Simulation summary

LDA on r²SCAN+rVV10 geometries run on a free-standing (100) film of 6 cation layers cut from cubic (Fm-3m) HfO2, with 2 H2O taken up on each face per 25 Å² cell (remark: not checked against measurements; the film left that phase as it relaxed, and what it became depends on the search) finished: excess energy per surface area (mean of both faces, relative to the crystal and free H2O at 0 K) = -0.844 J/m², energy relative to the bulk monoclinic (P21/c) phase and free H2O at 0 K = -57.0 meV per cation
HSE06 ΔSCF on r²SCAN+rVV10 geometries run on F/a-SiO₂ at 4.1 F atoms nm⁻², N atom (bonded to C and Mo; one of 2 alike) of intact adsorbed Mo(NtBu)2(NMe2)2, coverage 0.69 per nm² (remark: its lab check passed, but had no case like this; one small patch, and a learned potential made the glass; the surface is metastable, as it has a lower form) finished: core-level N 1s binding energy (from the vacuum level of the adsorbate-free surface, calibrated to one measured line) = 403.30 eV
PBEsol ΔSCF on r²SCAN+rVV10 geometries run on H/Si(100)-(2×1) (1 ML, one H per dimer atom), Ta atom (in a molecule with no bond to the surface; bonded to 5 N) of intact adsorbed Ta(NMe2)5, coverage 0.85 per nm² (remark: its lab check passed, but had no case like this; its calibration, in a metal, may not carry over; less sure for a transition metal in a compound) finished: core-level Ta 4f7/2 binding energy (from the vacuum level of the adsorbate-free surface, calibrated to one measured line) = 28.18 eV
binary-encounter-Bethe (BEB) theory on Hartree-Fock orbitals with an ωB97M-V threshold run on gaseous SiMe3(CF3), name: trimethyl(trifluoromethyl)silane (remark: not checked against measurements) finished: electron-impact ionization rate coefficient (Maxwellian electrons, kT = 2 eV) = 1.2e-16 m³/s, electron-impact ionization rate coefficient (Maxwellian electrons, kT = 3 eV) = 1.4e-15 m³/s, electron-impact ionization rate coefficient (Maxwellian electrons, kT = 5 eV) = 1.2e-14 m³/s
r²SCAN run on cubic Y₂O₃, Co at the Y position (CoY), on the Y site with 6 O neighbours at a mean 2.28 Å, net spin 6 μB at charge +2 and 5 μB at charge +1, in a metastable form at charge +1 (remark: the same atoms are lower as another defect; the spin is unsure; one charge would lose its carrier to a band; such energies were too low in their lab check) finished: vertical emission energy if radiative (electron capture at charge +2) = 3.77 eV
GGA-PBEsol run on W (Im-3m), randomly distributed substitutional Pd on W sites, 3.0 per 100 lattice sites finished: density = 19.4 g/cm³, volume change from the perfect crystal with as many sites (uncertain by 0.5 points or more) = -0.2 %
HSE run on oxygen vacancy with incorporated fluorine near the interface between amorphous HfO₂ and the amorphous SiO₂ beneath it, 5.5 Å into the amorphous SiO2 from interface 1 (remark: one site in one model; shallow levels aren't counted) finished: stable charge with the Fermi level at the VBM of amorphous HfO2 = 1 e, stable charge with the Fermi level at the CBM of amorphous HfO2 = -1 e
RPBE//rev-vdW-DF2 run on Cl stripping from SiCl₃OC(CH₃)(CHC(CH₃)(O))* to SiCl₂OC(CH₃)(CHC(CH₃)(O))* + Cl* on ScSi(010) with Sc/Si termination (axes c < a < b) (remark: a lower, chelated state may have been missed; it probably has a faster way to split) finished: activation barrier from the adsorbed reactant = 0.12 eV
HSE06 on r²SCAN geometries run on a-InGaO (In:Ga = 1:5), Ga atom (bonded to 4 O at 1.83 to 1.92 Å), defect-free, quenched sample 6 (remark: such values missed their lab check; a learned potential made the glass) finished: quadrupole coupling C_Q of ⁷¹Ga = 20.8 MHz
HSE06 on r²SCAN+rVV10 geometries run on single-layer H-MoTe₂ atop polar single-layer CuBiP₂S₆, √3×√3 on 1×1 cells, rotated by 30°, the polar layer strained to fit, the polar layer's dipole towards H-MoTe2, which lies on its side with the Cu (remark: not checked against measurements) finished: calculated band gap = 1.54 eV
ωB97M-V/SMD//B3LYP-D4 with no outer waters run on binding of C₁₀H₁₂N₂O₈⁴⁻ to [Pd(H₂O)₄]²⁺ in water to give [Pd(C₁₀H₁₂N₂O₈)]²⁻ and 4 H₂O, ligand, in any protonation state: ethylenediaminetetraacetate (remark: this method missed its lab check; the method's mean absolute error on like measurements is 9.3 log units) finished: log10 of the binding constant at 25 °C = 54.1, standard Gibbs energy of reaction at 25 °C = -308.9 kJ/mol
HISS run on N vacancy near the interface of SiO2 on Si3N4 (model 2), 2.2 Å into the amorphous Si3N4 from interface 2, at a site bonded to 3 Si (remark: one site in one model; the defect moves or rebonds away from this site; the same calculation in HSE06 missed its lab check) finished: effective correlation energy U (charge -2) = -0.35 eV
RPBE//rev-vdW-DF2 run on CH₃CH(CH₃)OH/Ru(0001) with 2.5 acac nm⁻² preadsorbed, 1.59 nm² cell, acac: acetylacetonate (remark: the same calculation in rev-vdW-DF2 missed its lab check on clean surfaces) finished: adsorption energy (negative if bound) = 0.21 eV
RPBE at r²SCAN's lattice run on GaAs, B at the As position (BAs), charge -2, Td symmetry finished: mean distance from B to 4 Ga neighbours (for the defect's B, 64-site cell, one k-point) = 2.078 Å
r²SCAN + T-matrix and Boltzmann transport run on GaN, Zn interstitial (Znᵢ), neutral, 1e20 defects/cm³, 300 K, relaxation-time approximation (remark: this method missed its lab check) finished: phonon frequency (below which 50% of the heat is carried) = 1.8 THz, phonon mean free path (below which 50% of the heat is carried) = 1100 nm
r²SCAN with a full core hole run on a-InZnO (In:Zn = 1:5), O atom (neighbours Zn at 2.07 Å (which has 3 O), Zn at 2.11 Å (5 O), Zn at 2.11 Å (4 O), Zn at 2.14 Å (4 O), In at 2.24 Å (6 O); 2.58 Å from the defect) at an O vacancy (charge 0; the missing O was bonded to 4 Zn; nearest metals Zn at 1.7 Å, Zn at 1.7 Å, Zn at 1.8 Å, Zn at 2.4 Å and Zn at 3.2 Å), 1 eV broadening, energy scale calibrated to ZnO's measured peak (remark: not checked against measurements; a learned potential made the glass) finished: peak cross-section of the O K-edge absorption (1st of 2 peaks) = 1.14 Mb, peak cross-section of the O K-edge absorption (2nd of 2 peaks) = 0.85 Mb